Relaxed structures from a DFT study of an N vacancy near the interface of SiO2 on the polar faces of Al0.25Ga0.75N

They can include metastable forms and reference structures, such as a clean host or a free molecule. Learned potentials proposed many of the starting structures, and made any amorphous part.

A periodic cell (Al40Ga118H12N149O146Si66, net moment 1 μB), relaxed in HSE06:
531
Lattice="11.0371 11.4701 0 -11.9201 11.4701 0 0.8757 -0.6175 24.9292" pbc="T T T"
N -2.981 7.183 0.5
N -9.173 8.844 0.463
N 2.305 8.844 0.455
N -3.417 18.655 0.491
N -6.851 11.068 0.602
N 4.633 11.068 0.601
N -2.072 4.161 0.7
N 3.3 5.724 0.723
N 0.166 6.448 0.719
N -6.053 7.938 0.706
N 5.429 7.941 0.695
N -2.511 15.63 0.693
N -5.674 16.37 0.747
N 2.858 17.189 0.735
N -0.273 17.918 0.721
N 5.802 16.367 0.76
N -1.097 1.139 0.948
N 1.036 3.393 0.862
N -0.72 9.568 0.857
N -3.693 10.326 0.861
N 7.794 10.327 0.86
N -10.03 11.889 0.88
N 1.448 11.887 0.879
N -1.544 12.606 0.944
N -4.689 13.375 0.876
N 6.792 13.379 0.886
N 0.599 14.866 0.863
N -1.152 21.042 0.863
N -7.78 14.171 0.959
N 3.7 14.168 0.965
Ga -1.181 7.716 1.242
Ga -7.38 9.307 1.233
Ga 4.099 9.306 1.222
Ga -1.617 19.19 1.241
Ga -0.319 4.701 1.35
Ga -3.445 5.412 1.262
Ga 1.926 7.039 1.272
Ga -4.256 8.516 1.321
Ga 7.228 8.517 1.312
Al -10.414 10.073 1.304
Al 1.057 10.069 1.289
Ga -8.168 12.324 1.323
Ga 3.311 12.321 1.323
Ga -0.76 16.172 1.349
Ga -3.884 16.885 1.25
Ga 1.486 18.508 1.28
Ga -2.457 2.397 1.424
Ga 2.79 3.981 1.422
Al 5.025 6.18 1.375
Al -1.99 10.858 1.449
Ga -5.126 11.558 1.366
Ga 6.36 11.559 1.363
Ga -2.903 13.867 1.415
Ga 2.353 15.446 1.437
Al 4.582 17.647 1.389
Al 0.604 1.654 1.479
Al 9.496 10.861 1.45
Al 0.156 13.127 1.467
Ga -6.001 14.647 1.497
Ga 5.474 14.644 1.514
N -1.202 7.726 3.22
N -7.366 9.24 3.235
N 4.112 9.236 3.223
N -10.361 9.999 3.224
N 1.104 9.99 3.206
N -3.873 16.933 3.238
N -1.635 19.201 3.219
N 0.645 1.644 3.343
N -0.305 4.697 3.294
N -3.438 5.455 3.25
N 5.013 6.231 3.274
N 1.975 7.026 3.256
N -4.316 8.492 3.27
N 7.168 8.494 3.26
N -2.036 10.799 3.322
N 9.454 10.804 3.322
N -5.147 11.565 3.316
N 6.341 11.566 3.312
N -8.182 12.341 3.29
N 3.292 12.331 3.294
N 0.19 13.119 3.329
N -0.744 16.167 3.293
N 4.57 17.696 3.289
N 1.538 18.491 3.265
N 2.807 4.016 3.352
N -2.941 13.882 3.357
N 8.545 13.88 3.366
N -5.993 14.689 3.406
N 5.477 14.681 3.425
N 2.373 15.473 3.37
Ga -1.138 1.129 3.944
Ga 1.037 3.444 3.948
Ga -2.081 4.216 3.934
Al 3.267 5.765 3.9
Ga 0.169 6.489 3.877
Ga -2.962 7.228 3.9
Al -6.053 7.998 3.875
Al 5.431 8 3.862
Al 2.389 8.769 3.883
Ga -0.694 9.506 3.865
Ga -3.822 10.283 3.929
Ga 7.671 10.282 3.921
Ga -6.909 11.037 3.94
Ga 4.582 11.028 3.922
Ga -9.939 11.813 3.916
Ga 1.514 11.804 3.879
Ga -1.591 12.599 3.931
Ga -7.789 14.148 3.92
Ga 0.594 14.912 3.95
Ga -2.524 15.688 3.925
Al -5.589 16.461 3.909
Al 5.884 16.453 3.928
Al 2.826 17.225 3.916
Ga -0.27 17.959 3.88
Ga -3.397 18.703 3.894
Al 1.951 20.235 3.895
Ga -1.126 20.981 3.868
Ga -4.706 13.348 3.971
Ga 6.78 13.349 3.978
Ga 3.688 14.13 3.952
N 3.239 5.785 5.801
N -6.064 8.035 5.787
N 5.425 8.042 5.773
N 2.407 8.753 5.809
N -0.705 9.518 5.814
N 1.501 11.816 5.824
N -7.786 14.191 5.839
N 5.89 16.449 5.823
N -5.577 16.471 5.802
N 2.797 17.227 5.817
N -3.385 18.73 5.845
N 1.971 20.207 5.819
N -1.131 20.993 5.812
N 1.002 3.45 5.878
N -2.03 4.219 5.88
N 0.189 6.458 5.851
N -2.954 7.252 5.853
N -3.867 10.321 5.891
N 7.637 10.318 5.878
N -6.894 11.026 5.907
N 4.607 11.016 5.886
N -9.921 11.829 5.873
N -1.598 12.585 5.865
N 9.905 12.587 5.879
N -4.728 13.311 5.909
N 6.766 13.315 5.913
N 3.682 14.122 5.89
N 0.559 14.917 5.879
N -2.474 15.689 5.872
N -0.249 17.925 5.854
Ga 2.784 3.989 6.424
Al 1.929 6.998 6.414
Al 4.148 9.263 6.445
Ga -2.052 10.786 6.446
Al 1.493 18.452 6.426
Ga 0.653 1.621 6.49
Al -0.287 4.699 6.454
Ga -3.393 5.466 6.52
Ga 5.021 6.264 6.484
Ga -1.173 7.748 6.458
Ga -4.305 8.511 6.498
Ga 7.185 8.517 6.493
Al -7.338 9.266 6.458
Ga 1.055 10.04 6.451
Ga 9.447 10.787 6.455
Al -5.179 11.565 6.504
Al 6.334 11.562 6.484
Ga 3.263 12.314 6.477
Ga 0.178 13.095 6.468
Ga -2.936 13.87 6.45
Ga 8.561 13.867 6.465
Ga -6.005 14.686 6.455
Ga 5.465 14.66 6.49
Ga 2.346 15.43 6.455
Al -0.732 16.169 6.45
Ga -3.828 16.949 6.508
Ga 4.573 17.722 6.502
Ga -1.605 19.224 6.459
Ga 0.632 21.51 6.458
Ga -8.162 12.409 6.591
N -0.283 4.661 8.339
N 1.93 6.97 8.317
N -0.737 16.128 8.333
N 1.496 18.411 8.33
N 0.707 1.563 8.431
N 2.813 3.94 8.362
N -1.2 7.769 8.404
N -7.295 9.24 8.378
N 4.179 9.236 8.358
N 1.06 10.095 8.416
N -2.061 10.767 8.383
N 9.448 10.766 8.392
N -5.262 11.564 8.411
N 6.325 11.577 8.379
N 3.232 12.352 8.431
N 0.205 13.043 8.411
N -2.953 13.843 8.369
N 8.563 13.844 8.385
N -6.016 14.733 8.411
N 5.434 14.693 8.443
N 2.374 15.379 8.389
N -1.648 19.226 8.405
N 0.595 21.478 8.406
N -3.435 5.439 8.472
N 5.068 6.258 8.48
N -4.347 8.476 8.461
N 7.139 8.486 8.458
N -3.875 16.92 8.46
N 4.623 17.709 8.497
Al -7.764 14.203 8.835
Ga 0.121 6.461 8.931
Ga 2.382 8.768 8.906
Al 3.683 14.141 8.936
Ga -0.323 17.924 8.932
Ga 1.941 20.21 8.921
Ga 1.048 3.38 9.033
Ga -2.051 4.16 9.018
Ga 3.284 5.704 9.007
Ga -3.846 10.281 8.995
Ga 7.666 10.286 9
Ga 4.566 11.042 9.018
Al 1.513 11.838 9.039
Ga -1.614 12.568 8.964
Ga 9.909 12.56 8.985
Ga -4.726 13.371 9.005
Ga 6.782 13.376 9.018
Ga 0.593 14.855 9.028
Ga -2.507 15.628 9.005
Ga 2.841 17.141 9.03
Ga -2.962 7.237 9.102
Al 5.427 8.016 9.14
Ga -0.71 9.538 9.069
Al -6.966 10.975 9.056
Ga -9.823 11.755 9.096
Al -5.586 16.445 9.12
Al 5.886 16.416 9.136
Ga -3.405 18.709 9.1
Ga -1.153 20.988 9.082
Al -6.053 7.996 9.151
N -7.828 14.124 10.67
N 2.362 8.682 10.841
N 3.648 14.188 10.773
N -2.038 4.099 10.93
N 0.16 6.483 10.855
N -3.783 10.282 10.909
N 7.698 10.287 10.918
N -1.622 12.581 10.866
N 9.869 12.582 10.888
N -2.491 15.567 10.915
N -0.288 17.947 10.856
N 1.915 20.145 10.859
N 0.999 3.304 10.979
N 3.208 5.712 10.987
N -2.941 7.237 11.041
N -6.942 10.999 10.971
N 4.531 11.017 11.006
N 1.548 11.851 10.989
N -4.666 13.374 10.953
N 6.815 13.376 10.966
N 0.55 14.771 10.972
N 2.764 17.181 11.013
N -3.391 18.701 11.041
N -6.133 8.065 11.14
N 5.343 8.074 11.133
N -0.651 9.575 11.067
N -9.932 11.843 11.149
N -5.616 16.391 11.08
N 5.876 16.394 11.097
N -1.096 21.037 11.084
Al 1.881 6.945 11.154
Al 1.433 18.408 11.167
Ga -0.274 4.671 11.518
Ga -2.046 10.827 11.529
Ga 9.435 10.826 11.544
Ga -5.126 11.57 11.491
Ga 6.353 11.576 11.514
Ga -8.112 12.442 11.51
Ga 3.357 12.461 11.479
Al 0.105 13.003 11.543
Al -2.9 13.833 11.534
Al 8.579 13.832 11.548
Ga -6.109 14.533 11.517
Ga -0.726 16.132 11.509
Al 0.546 1.543 11.593
Ga 2.769 3.865 11.585
Al 3.942 9.329 11.646
Ga -10.307 10.021 11.603
Ga 1.176 10.043 11.558
Ga 5.382 14.543 11.573
Ga 2.306 15.35 11.643
Ga -3.314 5.401 11.657
Ga -1.143 7.734 11.73
Ga -4.259 8.533 11.677
Ga 7.219 8.536 11.677
Al -7.535 9.316 11.656
Ga -3.764 16.865 11.651
Ga -1.592 19.194 11.734
Ga 4.969 6.212 11.784
Ga 4.532 17.675 11.798
O -6.884 13.453 12.986
O 4.638 13.462 13.032
H 2.922 3.734 13.1
O -8.754 9.689 13.122
O 2.678 9.72 13.101
O 0.197 0.999 13.212
H -0.934 7.847 13.249
O -0.211 12.415 13.158
O -2.61 13.603 13.226
O 8.817 13.598 13.247
H 2.355 15.233 13.166
O -0.55 16.599 13.246
O -0.1 5.145 13.255
O -4.999 11.396 13.264
O 6.471 11.37 13.282
H -1.382 19.297 13.254
O -2.787 5.262 13.374
O -3.959 8.922 13.442
O 7.53 8.905 13.444
O -3.238 16.698 13.367
O 4.961 6.056 13.611
O 4.527 17.52 13.626
O -2.405 11.043 13.698
O 9.062 11.042 13.731
Si -1.627 12.55 13.932
Si -3.988 10.417 14.015
Si 7.485 10.395 14.031
Si 9.81 12.564 13.966
Si -1.401 5.239 14.186
Si -1.85 16.688 14.177
O 3.248 7.686 14.645
Si -6.745 13.728 14.608
Si 4.76 13.731 14.644
Si -8.461 9.241 14.703
Si 2.986 9.267 14.682
O 2.805 19.127 14.686
O -5.564 14.86 14.758
O 5.923 14.88 14.794
O -7.065 9.984 14.949
O 4.367 10.037 14.928
Si 4.117 6.345 14.952
Si 3.693 17.798 14.974
O -8.214 14.171 15.117
O -1.322 4.001 15.215
O 2.979 5.207 15.206
O -1.397 6.545 15.179
O 3.28 14.147 15.152
O -1.759 15.458 15.214
O 2.563 16.656 15.236
O -1.848 18.002 15.159
O -0.904 1.461 15.505
O -4.547 10.501 15.541
O -6.352 12.461 15.511
O -1.3 12.914 15.468
O 6.906 10.453 15.552
O 5.174 12.472 15.553
O 1.14 3.212 15.678
O 0.709 14.677 15.691
Si 2.669 3.734 15.803
O -9.596 9.545 15.816
O 1.857 9.54 15.808
Si -6.098 10.908 15.85
Si 2.244 15.185 15.826
O -3.736 5.572 15.902
Si 5.365 10.904 15.854
O -4.187 17.036 15.879
Si -0.427 2.946 16.009
Si -0.859 14.402 16
Si -4.818 15.522 16.049
Si 6.674 15.529 16.083
O -6.435 6.541 16.34
Si -2.543 6.649 16.296
O 5.022 6.551 16.321
Si -2.992 18.115 16.275
O -2.855 8.244 16.537
O 8.63 8.242 16.517
O -1.006 21.101 16.642
O -0.578 9.642 16.657
O -3.799 14.463 16.721
O 7.698 14.47 16.744
O -6.009 15.718 17.133
Si 0.952 9.386 17.161
O 5.491 15.716 17.177
Si 0.522 20.851 17.158
Si 9.466 9.37 17.344
O 2.962 3.787 17.368
Si -2.023 9.373 17.363
O -6.555 10.588 17.355
O 4.889 10.566 17.352
O 2.528 15.236 17.393
O -0.857 3.062 17.578
O -2.892 10.717 17.645
O 8.605 10.72 17.623
O -1.315 14.5 17.563
Si 5.573 5.742 17.651
O -2.024 6.157 17.748
Si 5.143 17.212 17.678
O -2.474 17.621 17.727
O 1.07 7.934 17.917
O 0.636 19.397 17.912
Si -2.41 2.955 18.08
Si -2.87 14.416 18.059
O -10.056 10.528 18.228
O 1.423 10.534 18.224
O -4.568 6.262 18.506
O 6.903 6.257 18.477
Si 3.115 4.596 18.734
O 4.377 5.615 18.717
Si 2.678 16.064 18.749
O 3.935 17.089 18.733
O -2.05 20.364 18.842
Si -3.056 5.76 18.932
O -1.613 8.899 18.859
Si -6.546 11.007 18.914
Si 4.932 11.007 18.905
Si 8.03 11.494 18.95
O -3.063 13.043 18.861
O 8.446 13.04 18.866
Si -3.507 17.226 18.91
O 1.816 5.532 18.965
Si -3.457 11.493 18.973
O -3.358 15.615 19.05
O 1.374 16.996 18.967
O -2.903 4.148 19.075
O -7.435 12.352 19.113
O 4.048 12.353 19.116
O -5.024 11.382 19.215
O 6.459 11.395 19.166
Si 1.378 7.057 19.274
Si 0.935 18.521 19.271
O 3.371 3.413 19.79
O -7.044 9.719 19.785
O 4.451 9.723 19.792
Si -10.243 11.079 19.755
Si 1.243 11.084 19.753
O 2.937 14.888 19.813
O 2.101 1.153 19.97
O 2.613 7.793 20.009
O 1.664 12.628 19.969
O 2.163 19.257 20.015
Si -8.341 13.31 20.073
Si 3.144 13.313 20.079
Si -1.524 9.833 20.189
Si 9.947 9.826 20.174
O -0.286 10.857 20.177
O 11.182 10.854 20.172
O -2.571 6.481 20.288
O 0.098 6.886 20.275
O -2.811 10.784 20.279
O 8.654 10.77 20.258
O -3.022 17.945 20.268
O -0.353 18.35 20.261
Si -8.218 9.087 20.714
Si 3.27 9.091 20.711
O -9.351 10.234 20.799
O 2.139 10.24 20.793
Si -1.747 18.582 21.041
Si -1.295 7.118 21.057
O -1.435 8.71 21.326
O -1.89 20.173 21.311
O -7.579 13.36 21.492
O 3.905 13.358 21.499
O -6.13 11.222 22.107
O 5.361 11.226 22.106
O -7.841 8.65 22.238
O 3.639 8.654 22.237
O -1.385 6.464 22.568
Si -6.675 12.639 22.596
Si 4.81 12.638 22.601
O -1.834 17.93 22.552
O 5.365 4.215 23.228
O -5.33 8.644 23.185
O 6.153 8.648 23.175
O 4.923 15.681 23.241
O 0.004 4.293 23.303
O 2.768 4.716 23.35
O 1.564 7.319 23.266
O -0.438 15.768 23.299
O 1.123 18.791 23.271
O -1.261 1.927 23.399
O -2.691 4.108 23.404
O -4.076 6.264 23.416
O 7.406 6.268 23.407
O -5.484 13.425 23.369
O -1.696 13.397 23.39
O 5.997 13.424 23.379
O -3.132 15.573 23.395
O 2.327 16.181 23.36
O 1.558 0.88 23.523
Ga -5.452 10.383 23.542
Ga 6.036 10.385 23.54
O 1.116 12.349 23.525
O 4.687 6.627 23.555
O -2.742 8.336 23.586
O 8.742 8.34 23.581
Si 2.711 8.384 23.559
O -1.136 10.352 23.646
O 10.351 10.354 23.647
O -3.708 10.911 23.592
O 7.779 10.915 23.594
O 4.242 18.093 23.567
Si 2.271 19.855 23.564
Ga 1.205 5.577 23.694
Si -2.52 6.751 23.69
O -9.445 9.872 23.684
O 2.029 9.871 23.684
O -7.788 12.143 23.743
O 3.695 12.135 23.744
Ga -4.895 15.196 23.725
Ga 6.583 15.196 23.738
Ga 0.766 17.048 23.696
Si -2.958 18.225 23.681
Si -1.261 3.469 23.813
Si 6.16 7.247 23.85
Si -1.701 14.939 23.806
Ga -0.186 0.598 23.897
Si 4.217 5.091 23.852
Si -5.323 7.244 23.86
Ga -0.63 12.065 23.892
Si 3.775 16.557 23.864
Si -2.608 9.86 24.022
Si 8.879 9.862 24.022
Si -9.19 11.422 24.053
Si 2.29 11.42 24.052
H 1.931 2.746 24.768
H 0.099 9.05 24.768
H -3.845 12.72 24.782
H 7.634 12.732 24.792
H 1.503 14.229 24.769
H -0.326 20.526 24.773
H -6.811 13.585 24.876
H 4.671 13.587 24.882
